Calculated properties

compound  case  method  remark  log10 of the ratio of the uptake rate on Ru(0001) to that on Si3N4 at 150 °C
bare Ru(0001) vs. amorphous Si3N4, NH2 and NH densities 4.3 and 4.3 nm⁻²  initial uptake of bis(ethylcyclopentadienyl)ruthenium after the inhibitor CF3COOH (100 Pa; a layer with a one-molecule gap in each cell wherever it stays), P_prec = 10 Pa  transition-state theory on optB88-vdW//r²SCAN+rVV10 (no better than guessing on published processes)  r2SCAN+rVV10 missed its lab check on sticking probabilities; first steps on ideal surfaces, not a film's selectivity; one patch of a glass that a learned potential made; the slab has a lower form; this approach missed its lab check on selectivity; uptake on Si3N4 may be too high  11.0